monoclinic SnHgCu2Te3Se [Cm] / r²SCAN / cell volume per atom 28.8 Å³ per atom
rhombohedral Sc16O15 [R-3m] / r²SCAN / cell volume per atom 11.4 Å³ per atom
SrNiO3 [Pm-3m] / r²SCAN / cell volume per atom 10.9 Å³ per atom
CaPd4Au8 [I4/mmm] / r²SCAN / cell volume per atom 18.2 Å³ per atom
tetragonal BeAg2SiSe4 [I-4] / r2SCAN+rVV10 / cell volume per atom 22.0 Å³ per atom
D019 SnTi3 [P63/mmc], no spin / r²SCAN / cell volume per atom 17.8 Å³ per atom
monoclinic Ti7YSi8O28 [C2] / HSE / cell volume per atom 11.2 Å³ per atom
CaAg7Cd4Ge4S16 [P1] / r²SCAN / cell volume per atom 23.6 Å³ per atom